{"formula": "Ti4SiC2S", "sg": "P-6m2", "xc": "DFT-r2SCAN", "incompressibility [GPa]": 180}
{"formula": "La2BiRhO6", "sg": "P2_1/c", "xc": "DFT-r2SCAN", "incompressibility [GPa]": 158}
{"formula": "Cs3Rb5H8", "sg": "R-3m", "xc": "r²SCAN+rVV10", "incompressibility [GPa]": 12}
{"formula": "La6P5F", "sg": "C2/m", "xc": "r²SCAN+rVV10", "incompressibility [GPa]": 72}
{"formula": "GdNi9In2", "sg": "P4/mbm", "xc": "DFT-r2SCAN", "incompressibility [GPa]": 155}
{"formula": "Sc4AuZnGa2", "sg": "R-3m", "xc": "DFT-r2SCAN", "incompressibility [GPa]": 92}
{"formula": "Mn2Co4AlGe", "sg": "R-3m", "xc": "DFT-r2SCAN", "incompressibility [GPa]": 204}
{"formula": "Sr8Rh2Pd", "sg": "P-1", "xc": "DFT-r2SCAN", "incompressibility [GPa]": 18}
{"formula": "BaIr2Ga9", "sg": "P6/mmm", "xc": "DFT-r2SCAN", "incompressibility [GPa]": 89}
{"formula": "TaPd6Pt", "sg": "I4/mmm", "xc": "DFT-r2SCAN", "incompressibility [GPa]": 206}
{"formula": "Co2CrS4", "sg": "Imma", "xc": "DFT-r2SCAN", "incompressibility [GPa]": 99}
{"formula": "Rh5Pt4", "sg": "I4/mmm", "xc": "DFT-r2SCAN", "incompressibility [GPa]": 279}